L12 Pt3Ni by PBEsol+DMFT → largest screened d-shell local moment in the paramagnetic phase 0.478 Bohr magnetons, maximum short-time (τ = 0) d-shell moment 1.075 Bohr magnetons, quasiparticle mass renormalisation 1.743
Be1 Se3 Te1 Zn3 (Pmm2) by MN15-L → calculated bandgap 2.00 eV
As2 Na2 Th1 (P-3m1) by GGA-PBEsol → volume 25.9 Å3/atom
Ge5 Pb2 Si3 (R3m) by GGA-PBEsol → volume 25.0 Å3/atom
Al1 Bi2 Ga1 O6 (Cm) by LDA (remark: doubtful: it includes the strain energy of another functional's geometry) → formation enthalpy -2.10 eV atom⁻¹
Ba3 Ca1 (P4/mmm), keeping the Ba3Sr lattice by LDA (remark: doubtful: the average over energy may be far from the value at the Fermi level itself, and can even change the other way) → DOS near E_F (about ±0.2 eV) 1.456 states/eV per atom
Ba1 Bi2 O4 (C2/m), (100) in-plane biaxial strain of -1.2% by r2SCAN+D3(BJ) → volume 18.8 Å3/atom
CaCu2Te2 (P-3m1) by GGA-PBEsol → formation enthalpy -0.61 eV atom⁻¹
Ge2 Ir1 Ni2 Pd1 (P4mm) by MACE-MPA-0 (machine-learned potential) → B_0 183 GPa
Au4 Pd3 (I4/mmm) by EAM (force field) → C44 54.50 GPa, ν (Hill average) 0.405, speed of sound (longitudinal, polycrystalline) 3.699 km/s, isotropic aggregate V_S 1.475 km/s, θ_D from the mean sound velocity 197.4 K
Hg3 Mg2 Se3 Te2 (R3m), (0001) in-plane biaxial strain of -1.5% by PET-OMAD-S+D3(BJ) (machine-learned potential) → volume 28.6 Å3/atom
Cd3HgZn2Te6 (P3m1), at 1.5 GPa by PET-OMat-S (machine-learned potential) → minimum optical phonon frequency ω_min at the Γ point (imaginary modes negative) 16.17 1/cm